With DFT (r2SCAN), we obtain for Ge1 Sb6 Zr10 (space group P3̄1m, #162) a R(450 nm) of 45 %, a R(550 nm) of 48 %, a R(633 nm) of 52 % and a R(650 nm) of 53 %. Calculations on AlRuF6 (space group R-3) with DFT (r2SCAN) yield a hole effective density of states (Nv) at 300 K of 3.1e+21 cm⁻³, an energy separation to the next valence band of the same spin of 0.00 eV and a splitting between the highest spin-up and highest spin-down valence states of 0.41 eV. With r2SCAN+rVV10 shifted to the HSE06 gap, we obtain for Br8 Ca1 Pb2 Sn1 (space group P2/m, #10) a n∞ of 2.14, an electronic dielectric constant of 4.56, a 589 nm refractive index of 2.25, a long-wavelength refractive-index anisotropy of 0.034, an optical anisotropy Δn (589 nm) of 0.036 and a νd of 12. Calculations on Cl2 F2 In1 Rb1 (space group P4/mmm, #123) with r2SCAN+rVV10 yield an avg. Bader vol. (Rb) of 27.8 Å³, an avg. Bader vol. (In) of 11.8 Å³, an avg. Bader vol. (Cl) of 32.8 Å³ and an avg. Bader vol. (F) of 16.7 Å³. Calculations on Cr1 Nb1 Pd6 (space group P4/mmm, #123) with DFT (r2SCAN) yield a magnitude of the Cr quadrupole coupling constant of 4.52 MHz and a highest nuclear quadrupole resonance frequency of chromium of 2.26 MHz. With r2SCAN+rVV10, we obtain for C10H8CdClN3O2 (space group P-1) a CBM effective mass of 3.20 m0. With DFT (r2SCAN), we obtain for As1 C2 In1 Zr4 (space group P6̄m2, #187) a 4d-projected electron count per Zr site in the occupied bands of 2.9, a 5s-projected electron count per In site in the occupied bands of 1.2, an In 5s-band center vs. EF (occupied states) of -5.11 eV, a 5p-projected electron count per In site in the occupied bands of 2.2, an In 5p-band center vs. EF (occupied states) of -2.03 eV and a 2p-projected electron count per C site in the occupied bands of 3.3. Calculations on Sc4AuZn3 (space group P4/mmm) with DFT (r2SCAN) yield an avg. Bader vol. (Sc) of 12.0 Å³, an avg. Bader vol. (Au) of 28.4 Å³ and an avg. Bader vol. (Zn) of 24.4 Å³. With DFT (r2SCAN), we obtain for Ge1 Mn4 P1 (space group Pnma, #62) a V/N of 14 Å3/atom. Calculations on Ga1 Ru3 Ti4 (space group P4/mmm, #123) with DFT (r2SCAN) yield a color coordinate L* of 80, a CIELAB a* (+ red, − green) of 1, a yellowness (b*) of -2 and a C* value in CIELAB color space of 2. With r2SCAN+U, we obtain for F6 Fe1 Hf1 (space group Immm, #71) an electric field gradient Vzz at Fe of 21.0 ×10²¹ V/m², an iron electric field gradient (EFG) asymmetry parameter of 0.05, an electric field gradient Vzz at Hf of -3.33 ×10²¹ V/m², a hafnium electric field gradient (EFG) asymmetry parameter of 0.01, a magnitude of the Hf quadrupole coupling constant of 271 MHz and a highest nuclear quadrupole resonance frequency of hafnium of 58.1 MHz. Calculations on SrLaAu2 (space group Fm-3m) with DFT (r2SCAN) yield a mean Bader charge on strontium atoms of 1.35 e, a mean Bader charge on lanthanum atoms of 1.50 e and a mean Bader charge on gold atoms of -1.42 e.